Computed values

Si(111)-H surface (one H on each top Si atom) at an adsorbed HCl coverage of 3.5 per nm², removal of one surface atom as SiCl4(g), 1.15 nm² surface cell / r²SCAN+rVV10 (remark: not checked against measurements; a rebuilt layer, which a real surface needn't reach; an upper bound) / energy cost of removal at the easiest site found, with any ligands abstracted from the surface 2.68 eV